[DFT-r2SCAN] Th2N2Te(101) surface (space group I4/mmm, No. 139), Th termination above N, from the bulk band edges: VBM depth below vacuum = 3.05 eV
[DFT-r2SCAN] TiRuO4(110) surface (space group Cmmm, No. 65), O termination above Ru: electron work function = 5.59 eV
[r2SCAN+rVV10] Bi2Sn2S5 (space group P-3m1, No. 164): hull distance = 58 meV/atom, atomization energy per atom = 3.47 eV/atom, ρ_calc = 5.94 g/cc, ΔHf (incl. SOC) = -0.355 eV/atom
[r2SCAN+rVV10] NpI3 (space group Cmcm), (010) surface, ending in I over 2 I: cleavage energy = 15.7 meV/Å^2, mean tensile surface stress (τ11 + τ22)/2 = 0.0 N/m
[r2SCAN with HSE06 band edges] Ag2CdZn3Ga2S8 (space group P1), N on S's site, site 1a at 0.85 0.82 0.74: number of unpaired electrons per defect of charge 0 = 1, number of unpaired electrons per defect of charge -1 = 0.00
[r2SCAN+rVV10] Al(OH)2I·2H2O(100) surface (space group C2/c, No. 15), half a plane of H termination above H: filled surface-state position with respect to the VB maximum = 0.26 eV, depth of empty surface states below the conduction band minimum = 0.14 eV, mean tensile surface stress (τ11 + τ22)/2 = 0.1 N/m
[DFT-r2SCAN] TiGeSi(001) surface (space group Fdd2, No. 43), half a plane of Si termination above Ge: electron work function = 4.49 eV
[r2SCAN with HSE06 band edges] Y6SeO12 (space group R-3), Cl on O's site, site 18f at 0.04 0.18 0.89: (+1/−1) level relative to the valence band maximum = 2.19 eV, (+1/−1) level's depth below the conduction band minimum = 1.73 eV